First-principles data

Within rSCAN, In₂CdMg₂SiO₈ [Cm] (remark: doubtful: it includes the strain energy of another functional's geometry) is found to have an energy of mixing ΔE_mix (reference states: Cd₃In₂SiO₈ and Mg₃In₂SiO₈, both in space group Cm) of 7.877 meV per atom.